Simulation summary

Within SOGGA, the MgPd₃P(010) surface (space group P2₁/m) (3.9 Å film) is found to have a work function of 4.45 eV.
The (11-20) surface of HfTiPd4Al2 (space group P-6m2) (8.4 Å film) was studied in DFT (PBEsol), where its work function equals 4.53 eV.
the La₂AuAl₆Ge₄(101̄1) surface (space group R3̄m) (3.7 Å film) was studied in GAM, where its work function equals 3.94 eV.
The point defect Bi_Te in a sheet of TaWS₃Te (1 in 6) was studied in mBEEF (remark: doubtful), where its work function equals 5.97 eV.
Within r²SCAN+SOC, an isolated sheet of Mo₂ReSe₆ (space group Cm) (1 layer) is found to have a work function of 4.12 eV.
the ordered YTe₀.₅S₀.₅(112̄0) surface (space group P6₃/mmc) (8.0 Å film) was studied in DFT (PBEsol), where its work function equals 3.09 eV.
the Hf₂Rh₆C(111) surface (space group Fm3̄m) (4.6 Å film) was studied in HSE12, where its work function equals 4.87 eV.
the Cr₂Rh₃Zn(101) surface (space group P4/mmm) (5.7 Å film) was studied in r2SCAN meta-GGA, where its work function equals 4.19 eV.
Within DFT (PBEsol), the Fe₆Co(110) surface (space group I4/mmm) (9.9 Å film) is found to have a work function of 4.96 eV.
Within DFT (PBEsol), the HgAs₂(101̄1) surface (space group P3̄m1) (8.4 Å film) (remark: doubtful) is found to have a work function of 4.56 eV.
the BaPdSbO₆(112̄0) surface (space group P312) (10.5 Å film) was studied in DFT (PBEsol), where its work function equals 6.69 eV.
Within HSE12, a slab model of the (110) surface of MnFe₃PtPd (about 8 Å thick (on the ordered crystal's own axes)) (remark: doubtful) is found to have a work function of 4.64 eV.
A slab model of the (101̄1) surface of Ta₆Mo (about 8 Å thick ({653} on the underlying cubic axes), with Hf for the outermost Ta) was studied in HSE12s, where its work function equals 3.60 eV.
Within DFT-LDA, a slab model of the (001) surface of LaCuIn₂ (about 11 Å thick (on the ordered crystal's own axes), with Al for the outermost In) is found to have a work function of 4.08 eV.
the MgCoO₃(0001) surface (space group R3̄) (4.5 Å film) was studied in r2SCAN meta-GGA (remark: doubtful), where its work function equals 3.65 eV.
Within DFT (PBEsol), the Co₂ZnGe(110) surface (space group P4/mmm) (10.0 Å film) is found to have a work function of 4.92 eV.